Calculated properties

| compound | space group | case | theory | lattice thermal conductivity κ_L [W m-1 K-1] | isotopically pure κ_ph [W m-1 K-1] | phonon thermal conductivity for a grain size of 100 nm [W m-1 K-1] | lattice thermal diffusivity (D_lat) [mm²/s] | volumetric specific heat at constant volume [MJ/(m³ K)] | anharmonic phonon linewidth as a percentage of phonon frequency (weighted by heat capacity) |
|---|---|---|---|---|---|---|---|---|---|
| orthorhombic Sr2MnHfS5 | No. 36 | temperature: 600 K | DFT-r2SCAN | 0.82 | 0.82 | 0.73 | 0.47 | 1.75 | 7.0 |